{"compound": "diamond cubic Si", "space_group": "Fd-3m", "system": "Sb on Si's site next to interstitial Si, charge 0, spin 1/2, about Cs symmetry, nucleus: Si with 4 Si at 2.30 to 2.36 Å, 3.69 Å from the atom with the most spin, mean of 2 alike", "method": "r2SCAN on HSE06 geometries", "remark": "the isotropic part lacks core polarization", "isotropic hyperfine interaction with the ²⁹Si nucleus [MHz]": -36.1, "b(²⁹Si) (A∥ = a + 2b) [MHz]": -1.99}